Calculated properties

At the HSE06 level, a slab model of the (100) surface of NiS2 (roughly 9 angstroms thick) shows a work function of 5.3 eV.
At the MVS level, the KPbBi(10-10) surface (P63mc, hexagonal) (16.1 Å thick film) shows a work function of 3.5 eV.
According to r²SCAN, a slab model of the (110) surface of ThIrBi (approximately 7 Å thick, with Y on the outermost Th sites) has a work function of 3.7 eV.
At the optB88-vdW level, the La5CS4(110) surface (I4/m, tetragonal) (12.9 Å thick film) shows a work function of 2.6 eV.
According to PBEsol, the Ca6IrAg5(010) surface (Cmmm, orthorhombic) (7.6 Å thick film) has a work function of 3.2 eV.
According to HSE06, the (100) surface of Zr2PtGa2 (P4/mbm) (9.7 Å film) has a work function of 3.5 eV.
At the PBEsol level, the TiTaNbMo6(100) surface (Fmm2, orthorhombic) (9.1 Å thick film) shows a work function of 4.7 eV.
According to r²SCAN, a (110) film of Pd2AgGa (about 8 Å thick) has a work function of 4.6 eV.
According to HSE06, the (0001) surface of VSn2 (P6222) (7.3 Å film) (remark: doubtful) has a work function of 4.2 eV.
In experiments on Sn (phase not stated), the work function is 4.4 eV (value at 0 K). At the vdW-DF2 level, the hexagonal close-packed Sn(11-20) surface (6.7 Å thick film) shows a work function of 4.3 eV.
At the LAK level, the (010) surface of Ag2PdO2 (Immm) (9.0 Å film) shows a work function of 5.0 eV.
At the HSE06 level, the Sc3BiTe2(001) surface (Immm, orthorhombic) (18.6 Å thick film) shows a work function of 3.1 eV.
At the r²SCAN level, the NbV2Mo(110) surface (P4/mmm, tetragonal) (8.7 Å thick film) shows a work function of 4.6 eV.
At the rev-vdW-DF2 level, the Y5Te(110) surface (P4/mmm, tetragonal) (13.4 Å thick film) shows a work function of 3.2 eV.
At the PBEsol level, the (001) surface of NbIr (P21/m) (9.8 Å film) shows a work function of 4.1 eV.
At the r²SCAN level, a slab model of the (100) surface of Ti7Nb3 (~13 Å thick, indexed on the ordered crystal's axes) shows a work function of 3.6 eV.
According to PBEsol, the Ag7In3(100) surface (C2/m, monoclinic) (21.9 Å thick film) has a work function of 4.2 eV.
According to r²SCAN, the Hf2ZrCN2(010) surface (Immm, orthorhombic) (11.4 Å thick film) has a work function of 2.4 eV.
At the PBEsol level, the YScTe(100) surface (P4/nmm, tetragonal) (8.4 Å thick film) shows a work function of 3.4 eV.
At the PBEsol level, the WCr(001) surface (Imma, orthorhombic) (8.5 Å thick film) shows a work function of 4.9 eV.
At the PBEsol level, the Pb2CdSnTe4(110) surface (P4mm, tetragonal) (15.8 Å thick film) shows a work function of 4.4 eV.
At the optB88-vdW level, the Sr2P(110) surface (Fd-3m, cubic) (11.0 Å thick film) shows a work function of 1.7 eV.
According to r2SCAN+D3(BJ), the CaPd2Sn(100) surface (Pmmn, orthorhombic) (11.4 Å thick film) has a work function of 3.5 eV.
According to r²SCAN, the CoNi(100) surface (Pnma, orthorhombic) (8.5 Å thick film) has a work function of 4.8 eV.
At the MS-B86bl level, the (100) surface of Ta2NbSi2 (P4/mbm) (10.0 Å film) shows a work function of 4.3 eV.
At the r²SCAN level, the (100) surface of PdIn (C2/m) (6.6 Å film) shows a work function of 4.3 eV.
According to PBEsol, a slab model of the (001) surface of HfIn2 (roughly 13 angstroms thick) has a work function of 4.0 eV.
At the PBEsol level, the NiSnSb(0001) surface (R-3m, rhombohedral) (14.1 Å thick film) shows a work function of 4.5 eV.
At the PBEsol level, the (10-10) surface of BaCoO2 (P3121) (16.4 Å film) shows a work function of 3.1 eV.
At the HSEsol level, a two-dimensional structure of HfZrNbS6 (P312, trigonal) (1 ML) shows a work function of 5.4 eV.
According to HSE12s, the (10-10) surface of NbMnAs (P-62m) (5.6 Å film) (remark: not the ground state) has a work function of 3.9 eV.
At the PBEsol level, the Co3Pt2Ni4(100) surface (C2/m, monoclinic) (11.4 Å thick film) shows a work function of 4.8 eV.